First-principles data

* Fe₂CoGa (210) surface (space group F4̄3m, #216): DFT-r2SCAN work function φ 4.27 eV
* Sc₅Te₄ (310) surface (space group I4/m, #87): r2SCAN+rVV10 work function φ 3.19 eV
* TlBi (001) surface (space group P2₁/m, #11): RPBE work function φ 3.46 eV
* CoGe2 (space group Cmce), (111) surface, no spin: DFT-r2SCAN work function φ 4.63 eV
* Ni₃RhGe₄ (012) surface (space group P2₁/m, #11), spin-unpolarized: RPBE work function φ 4.43 eV
* TaRhGe (space group Pnma), (112) surface: DFT-r2SCAN work function φ 4.67 eV
* MgV₂Ru₃ (101̄1) surface (space group P3̄m1, #164): DFT-r2SCAN work function φ 4.02 eV
* La₄Mg₃Sn (011̄8) surface (space group R3̄m, #166): r2SCAN+rVV10 work function φ 3.15 eV
* Sr₅Si₃ (112) surface (space group I4/mcm, #140): DFT-r2SCAN work function φ 2.10 eV
* TaBeB (101̄3) surface (space group P6₃/mmc, #194): DFT-r2SCAN work function φ 4.37 eV
* YPd₂Si (211) surface (space group Pnma, #62): DFT-r2SCAN work function φ 3.97 eV
* NbPd₂Te₃ (101̄) surface (space group P2₁/m, #11): r2SCAN+rVV10 work function φ 4.92 eV